Computed values

| Crystal | Symmetry | Functional | Remark | Result |
|---|---|---|---|---|
| MoSeTe | R3m, #160 | PBE+D3(BJ) | - | elastic constant C13 20.19 GPa; elastic constant C33 62.06 GPa; elastic constant C44 27.42 GPa; Poisson's ratio (Hill average) 0.202 |
| BiI6Y | R3, #146 | LDA | - | elastic constant C13 6.50 GPa; elastic constant C33 22.05 GPa; elastic constant C44 7.04 GPa; Poisson's ratio (Hill average) 0.253 |
| SeTe4Zn5 | R3m, #160 | PBEsol | - | elastic constant C13 31.04 GPa; elastic constant C33 97.29 GPa; elastic constant C44 21.52 GPa; Poisson's ratio (Hill average) 0.298; longitudinal speed of sound in a polycrystal 3.882 km/s; transverse speed of sound in a polycrystal 2.081 km/s |
| CTiW | P3m1, #156 | PBE | - | elastic constant C13 124.7 GPa; elastic constant C33 460.3 GPa; elastic constant C44 103.9 GPa |
| InN4Sc2Y | I-4m2, #119 | PBEsol | - | elastic constant C13 114.1 GPa; elastic constant C33 346.7 GPa; elastic constant C44 134.6 GPa |
| CNbV | P3m1, #156 | PBE | - | elastic constant C13 114.9 GPa; elastic constant C33 403.4 GPa; elastic constant C44 36.76 GPa |
| HfMoN2 | P-6m2, #187 | PBEsol | - | elastic constant C13 175.8 GPa; elastic constant C33 655.8 GPa; elastic constant C44 192.5 GPa; Poisson's ratio (Hill average) 0.242; longitudinal speed of sound in a polycrystal 6.991 km/s; transverse speed of sound in a polycrystal 4.078 km/s |
| Li3PSe4 | I-42m, #121 | PBE | - | elastic constant C13 24.39 GPa; elastic constant C33 31.42 GPa; elastic constant C44 15.41 GPa; Poisson's ratio (Hill average) 0.338; longitudinal speed of sound in a polycrystal 3.565 km/s; transverse speed of sound in a polycrystal 1.762 km/s |
| NbRu2Ta | P4/mmm, #123 | r²SCAN | - | elastic constant C13 182.0 GPa; elastic constant C33 350.2 GPa; elastic constant C44 76.71 GPa |
| Mo4S7Se | P3m1, #156 | GFN1-xTB (tight binding) | doubtful: it relaxed to a cell whose proportions differ from the given one's by over 8% | elastic constant C13 11.16 GPa; elastic constant C33 78.89 GPa; elastic constant C44 6.71 GPa; Poisson's ratio (Hill average) 0.302 |
| CaBe2CS | P3m1 | PBE | - | elastic constant C13 40.14 GPa; elastic constant C33 199.6 GPa; elastic constant C44 60.70 GPa |
| GaInSeTe | P3m1, #156 | PBE+D3(BJ) | - | elastic constant C13 12.82 GPa; elastic constant C33 35.25 GPa; elastic constant C44 11.81 GPa |
| SeTe2Zn3 | P3m1, #156 | PBEsol | - | elastic constant C13 31.95 GPa; elastic constant C33 99.53 GPa; elastic constant C44 21.84 GPa; Poisson's ratio (Hill average) 0.300; longitudinal speed of sound in a polycrystal 3.939 km/s; transverse speed of sound in a polycrystal 2.106 km/s |